First-principles data

## ZrW in Fd-3m
GGA-PBEsol results
lowest q = 0 optical phonon frequency ν_opt (minus sign if imaginary): 127.5 cm⁻¹

## Ba2Sb2S5 in P21/c
r2SCAN+D3(BJ) results
remark: doubtful: it includes the strain energy of another functional's geometry
ΔH_f: -1.39 eV/atom

## TiNiGe in P-6m2, on the lattice of TiIrGe
HSE results
calculated energy band gap: 0.00 eV

## Sc3VO4Cl4 in Fmm2
HSE12 results
remark: doubtful: it includes the strain energy of another functional's geometry
mixing enthalpy with respect to Pmmn ScOCl and Pmmn VOCl: 8.129 meV per atom